DFT (r2SCAN) predicts that HfScZnGa [F-43m] has a ρ of 8.260 g/cm3, a ⟨d_NN⟩ of 2.861 Å, a unit-cell parameter a of 6.606 Å and an average distance from the Sc site to its 12 nearest neighbors of 3.008 Å.